First-principles data

At the AM05 level, LuTaSe4 [P2/c, monoclinic] (at 1 GPa) shows a calculated lowest direct bandgap of 0.482 eV.
According to DD-r2SCANH, MgScNO [Pbcm, orthorhombic] (at 4.5 GPa) has a calculated lowest direct bandgap of 3.358 eV.
At the evGW@r2SCAN level, Bi2Sb4O8BrCl [I4/mmm, tetragonal] shows a calculated lowest direct bandgap of 2.549 eV.
According to HSE06, HfZrSi2C4 [P3m1, trigonal] (+4.5% biaxial strain in the (0001) plane) has a calculated lowest direct bandgap of 1.901 eV and a median optical transition energy E_med of 5.261 eV.
According to optPBE-vdW, Sb2AsS2 [C2/m] has a calculated lowest direct bandgap of 0.406 eV.
According to HSE06, Bi3NbO7 [C2221, orthorhombic] (+2.4% biaxial strain in the (010) plane, other dimensions held) has a calculated lowest direct bandgap of 3.197 eV.
At the r2SCAN+D4 level, C14H8S2 [P21/c, monoclinic] (at 4 GPa) shows a calculated lowest direct bandgap of 2.398 eV.
At the HSE06 level, GaAlPAs [Pmm2, orthorhombic] (+2.25% biaxial strain in the (100) plane) shows a calculated lowest direct bandgap of 2.035 eV.